| formula | case | theory | remark | segregation energy relative to a substitutional site in bulk Al$_3$Sc (negative = favorable segregation) [eV] |
|---|---|---|---|---|
| W on the Sc sublattice at the Σ5 (310)[001] symmetric tilt GB of Cu3Au-type Al$_3$Sc | substituting for Sc 3.7 Å from the boundary plane, one solute atom per 1.06 nm² | r²SCAN | not checked against measurements | -0.78 |